Calculations on LiMgTiTaO6 (R3) with DFT-r2SCAN yield a theoretical band-gap energy of 4.03 eV.
With DFT-r2SCAN, we obtain for Ni₁₂MnSi₁₂ (No. 47) a net spin moment of 0.00 μB per atom.
Calculations on a neutral O vacancy in tetragonal LaVO4 (I41/amd) (O-rich) with PBE0 yield an E_f of 5.15 eV.
With r2SCAN+rVV10, we obtain for vanadium dioxide fluoride (VO₂F) (No. 85) a formation enthalpy of -2.64 eV/atom.